r2SCAN+rVV10 with HSE06 band edges run on In2AgSbTe2 (space group Cmc2_1), V_Ag, under the most favorable growth conditions for the defect finished: formation energy with Fermi level in mid gap = 0.31 eV